Computed values

The recoil ejection of Ge from the surface of clean Si0.5Ge0.5(100)-p(2×2) surface with buckled dimers (Ge kicked along the outward surface normal with 9.73 eV, bonded by 3 Ge-Ge and 1 Ge-Si bonds, 1.50 Å beneath the topmost atom, 1.22 nm² supercell, T = 0 K, single trajectory) was studied in r2SCAN molecular dynamics, where its elevation of Ge relative to its starting height at an elapsed time of 10.19 fs equals 0.51 Å, its elevation of Ge relative to its starting height at an elapsed time of 21.73 fs equals 1.04 Å, its elevation of Ge relative to its starting height at an elapsed time of 34.34 fs equals 1.57 Å, its elevation of Ge relative to its starting height at an elapsed time of 45.49 fs equals 2.00 Å, its elevation of Ge relative to its starting height at an elapsed time of 59.56 fs equals 2.51 Å and its elevation of Ge relative to its starting height at an elapsed time of 74.88 fs equals 3.02 Å.